Compound & Space group & System & Method & Remark & Result \\
\hline
α-Al2O3 & - & C-Zn pair (C_Al–Zn_Al), charge +1, spin 1/2, about C1 symmetry, nucleus: O with 4 Al at 1.84 to 1.98 Å, 2.63 Å from the atom with the most spin & HSE06 & - & isotropic ¹⁷O hyperfine coupling a -1.86 MHz; axial ¹⁷O hyperfine coupling b (A∥ = a + 2b) -3.84 MHz; quadrupole coupling eQVzz/h of ¹⁷O 2.25 MHz; field-gradient asymmetry η 0.40; net spin on the atom (in its Voronoi cell) 0.019 electrons; net p spin on the atom (in its PAW sphere) 0.017 electrons \\
β-Ga2O3 & C2/m & Hf on Ga's site next to a vacancy of Ga, charge -1, spin 1/2, on the Ga site with 4 O at a mean 1.84 Å and the Ga site with 4 O at a mean 1.84 Å, about Cs symmetry, nucleus: O with 3 Ga at 1.86 to 2.04 Å, 2.73 Å from the atom with the most spin, mean of 2 alike & r2SCAN on HSE06 geometries & this charge is never the stable one; in a test radical the isotropic part was over 25% off the all-electron value & isotropic ¹⁷O hyperfine coupling a -4.54 MHz; axial ¹⁷O hyperfine coupling b (A∥ = a + 2b) -6.52 MHz \\
rutile GeO2 & - & Fe atom occupying a Ge lattice site (Fe_Ge), charge +1, spin 3/2, about D2h symmetry, nucleus: O with 3 Ge at 1.88 to 1.91 Å, 3.92 Å from the atom with the most spin, mean of 8 alike & r2SCAN on HSE06 geometries & in a test radical the isotropic part was over 25% off the all-electron value & isotropic ¹⁷O hyperfine coupling a -0.29 MHz; axial ¹⁷O hyperfine coupling b (A∥ = a + 2b) -0.38 MHz \\
monoclinic HfO2 & - & La-Ta pair (La_Hf–Ta_Hf), charge -1, spin 1/2, about C1 symmetry, nucleus: O with 3 Hf at 2.07 to 2.34 Å, 1 Ta at 2.25 Å and 1 O at 2.38 Å, 2.25 Å from the atom with the most spin & r2SCAN on HSE06 geometries & in a test radical the isotropic part was over 25% off the all-electron value & isotropic ¹⁷O hyperfine coupling a -3.23 MHz; axial ¹⁷O hyperfine coupling b (A∥ = a + 2b) -3.36 MHz \\
wurtzite ZnO & P63mc & Cu on Zn's site next to interstitial Li, charge +1, spin 1/2, about C1 symmetry, nucleus: O with 1 Cu at 1.87 Å and 3 Zn at 1.97 to 2.00 Å, 1.87 Å from the atom with the most spin & r2SCAN on HSE06 geometries & in a test radical the isotropic part was over 25% off the all-electron value & isotropic ¹⁷O hyperfine coupling a -15.4 MHz; axial ¹⁷O hyperfine coupling b (A∥ = a + 2b) -14.2 MHz \\
B1 MgO & - & Zr atom occupying a Mg lattice site (Zr_Mg), charge +1, spin 1/2, about D4h symmetry, nucleus: O with 6 Mg at 2.07 to 2.11 Å, 4.71 Å from the atom with the most spin, mean of 8 alike & r2SCAN on HSE06 geometries & in a test radical the isotropic part was over 25% off the all-electron value & isotropic ¹⁷O hyperfine coupling a -1.33 MHz; axial ¹⁷O hyperfine coupling b (A∥ = a + 2b) -0.23 MHz \\
hexagonal La2O3 & P-3m1 & F-Zr pair (F_O–Zr_La), charge +1, spin 1/2, on the O site with 6 La at a mean 2.73 Å, about C1 symmetry, nucleus: O with 1 Zr at 2.16 Å and 3 La at 2.49 to 2.64 Å, 2.16 Å from the atom with the most spin & r2SCAN on HSE06 geometries & in a test radical the isotropic part was over 25% off the all-electron value & isotropic ¹⁷O hyperfine coupling a -14.2 MHz; axial ¹⁷O hyperfine coupling b (A∥ = a + 2b) -1.72 MHz \\
monoclinic ZrO2 & P21/c & F on O's site next to Ga on Zr's site, charge -1, spin 1/2, on the O site with 3 Zr at a mean 2.09 Å, about C1 symmetry, nucleus: O with 2 Zr at 2.03 to 2.06 Å and 1 Ga at 2.07 Å, 2.07 Å from the atom with the most spin & DD-PBE0 on HSE06 geometries & this charge is never the stable one & isotropic ¹⁷O hyperfine coupling a -37.6 MHz; axial ¹⁷O hyperfine coupling b (A∥ = a + 2b) -5.75 MHz; quadrupole coupling eQVzz/h of ¹⁷O -1.18 MHz; net spin on the atom (in its Voronoi cell) 0.043 electrons \\